DFT results

## melt-quenched amorphous InGaZnO4 (quench rate 3 K/ps), Zn atom (neighbours O at 1.90, 1.94 and 1.98 Å; nearest metal In at 2.93 Å; 2.08 Å from the defect) at an O vacancy (charge +1; the missing O was bonded to 1 Ga and 3 Zn; nearest metals Ga at 1.9 Å, Zn at 2.1 Å, Zn at 2.8 Å, Zn at 3.1 Å and Ga at 3.3 Å)
LAK on r2SCAN geometries results
remark: a learned potential made the glass; it may ionize in a larger cell; this form is never the stable one in HSE06
net s spin on the atom (in its PAW sphere): 0.007 electrons
net p spin on the atom (in its PAW sphere): 0.009 electrons
net d spin on the atom (in its PAW sphere): 0.009 electrons